tetragonal Na2LiGa3I12 (space group #82) was studied in the Bethe-Salpeter equation (on r2SCAN's bands), where its binding energy of the lowest singlet exciton by the Bethe-Salpeter equation equals 1.195 eV, its total oscillator strength of the first bright exciton equals 0.51 per nm³, its best-polarised oscillator strength of the first bright exciton equals 1.5 per nm³ and its height of the lowest singlet exciton above the lowest triplet equals 267.0 meV. trigonal Ga2SiF6 (space group #164) was studied in the Bethe-Salpeter equation (on r2SCAN's bands), where its binding energy of the lowest singlet exciton by the Bethe-Salpeter equation equals 1.006 eV, its height of the first bright exciton above the lowest singlet equals 0.000 meV, its separation of the lowest singlet from the first that isn't dark equals 0.000 meV, its total oscillator strength of the first bright exciton equals 16.27 per nm³, its best-polarised oscillator strength of the first bright exciton equals 24.4 per nm³ and its height of the lowest singlet exciton above the lowest triplet equals 1801.9 meV. Within the Bethe-Salpeter equation (on r2SCAN's bands), Li2CeN2 (space group P-3m1) is found to have a binding energy of the lowest singlet exciton by the Bethe-Salpeter equation of 0.308 eV, a height of the first bright exciton above the lowest singlet of 86 meV, a total oscillator strength of the first bright exciton of 0.25 per nm³, a best-polarised oscillator strength of the first bright exciton of 0.8 per nm³ and a height of the lowest singlet exciton above the lowest triplet of 201.2 meV. Within the Bethe-Salpeter equation (on r2SCAN's bands), Li2CeBr2Cl4 (space group C2/m) is found to have a binding energy of the lowest singlet exciton by the Bethe-Salpeter equation of 1.332 eV, a height of the first bright exciton above the lowest singlet of 543 meV, a total oscillator strength of the first bright exciton of 0.15 per nm³, a best-polarised oscillator strength of the first bright exciton of 0.4 per nm³ and a height of the lowest singlet exciton above the lowest triplet of 13.3 meV.